Calculated properties

compound, symmetry, system, theory, remark, highest phonon wavenumber at q = 0 (without LO–TO splitting) [1/cm]
LiPtAl2, Fm-3m, -, PET-OMAD-S (machine-learned potential), without LO-TO splitting, 418
L12 ScAl₃, No. 221, under an applied pressure of 5 GPa, PBEsol, without LO-TO splitting, 364
ordered InP₀.₅Sb₀.₅, No. 115, -, PBEsol, without LO-TO splitting, 278
B₂AsSb, No. 115, (001) in-plane biaxial strain of +3.6%, PBEsol, without LO-TO splitting, 630